Calculations on the (010) monoclinic Sr₈Bi₄O₁₇ surface in Cm, #8 with r²SCAN yield a surface formation energy of 0.8 J/m2. Calculations on the (310) tetragonal Tl₂HgSnSe₄ surface in I-42m, #121 with r²SCAN yield a surface formation energy of 0.2 J/m2. With r²SCAN, we obtain for the (20-21) hexagonal ZrNiGa surface in P-62m, #189 (no spin) a surface formation energy of 2.0 J/m2. Calculations on the (100) cubic ZrCd₇ surface in Fm-3m, #225 with r²SCAN yield a surface formation energy of 0.8 J/m2.